DFT results

[r2SCAN+U] triclinic Ag7V18O48 (P1): average volume per atom = 12.6 Å³ per atom
[DFT-r2SCAN] orthorhombic Ca7In3O2 (Cmmm): bulk elastic modulus = 50 GPa
[r2SCAN+rVV10] monoclinic SrBe(PO4)F (Cc): density = 3.87 g/cm^3, ΔE vs. competing phases = 21 meV atom⁻¹, cohesion energy = 5.88 eV atom⁻¹
[DFT-r2SCAN] Zr2O (P-31m), no spin: density = 6.91 g/cm^3, cohesion energy = 6.73 eV atom⁻¹, density of states at the Fermi energy = 0.332 per eV per atom
[DFT-r2SCAN] Chevrel phase CaMo6S8: density = 5.16 g/cm^3, ΔE vs. competing phases = -17 meV atom⁻¹, cohesion energy = 5.00 eV atom⁻¹, density of states at the Fermi energy = 0.68 per eV per atom
[DFT-HSE06] hexagonal BaAgP (P6_3/mmc): calculated minimum direct band gap = 1.10 eV, calculated E_g^SOC = 0.74 eV
[DFT-r2SCAN] Hf8Ti8Pd48C (P3m1), no spin: heat of formation = -0.69 eV atom⁻¹
[r2SCAN with independent particles and HSE06's gap, at 589 nm] Si6O11(C4H10N2)(OH)2 (C2/c), gap: HSE06, wavelength: 589, thickness: 500: refractive index at 589 nm (for photon energies below the direct gap) = 1.48, refractive-index anisotropy Δn at 589 nm (when below the direct energy gap) = 0.011
[DFT-r2SCAN] cubic Th4GeAs3(100) surface (Pm-3m) (remark: on the Th2GeAs side of (100), N next to Th, H to Ge and Th): DFT-r2SCAN reaction barrier for NH3 dissociation from the adsorbed molecular precursor = 1.01 eV, r2SCAN E_act for surface dissociation of NH3 (gas-phase initial state) = 0.10 eV, r2SCAN dissociative adsorption energy of NH3 (adjacent fragments) = -0.55 eV, E_TS for NH3 dissociation in r2SCAN = 0.102 eV
[r2SCAN+rVV10] rhombohedral PbSb2Te4(0001) surface (R-3m): ionization potential (IP) = 5.28 eV
[r2SCAN+rVV10] Kurrol's salt (sodium metaphosphate) (P2_1/c): heat of formation = -2.43 eV atom⁻¹; vs measured: (NaPO3)3 (Pnma): formation enthalpy -873 kcal/mol (298 K)
[DFT-r2SCAN] monoclinic YRh3As2 (C2/m): density = 9.08 g/cm^3, ΔE vs. competing phases = 1 meV atom⁻¹, cohesion energy = 5.30 eV atom⁻¹, density of states at the Fermi energy = 0.28 per eV per atom
[r2SCAN+rVV10] hexagonal Ba3(BO3)As (P6_3/mmc): calculated E_gap = 1.76 eV
[r2SCAN+U] Ba2CuAlF9 (P21) (remark: the magnetic order is undecided): net magnetization = 0.08 μ_B/atom
[DFT-PBEsol] cubic ordered Hf0.25Zr0.75C (Pm-3m): modulus of rigidity (G) = 175 GPa, Young modulus = 423 GPa
[DFT-r2SCAN] monoclinic CdAu4Ge2S7 (Cc): density = 6.51 g/cm^3, ΔE vs. competing phases = 101 meV atom⁻¹, cohesion energy = 3.32 eV atom⁻¹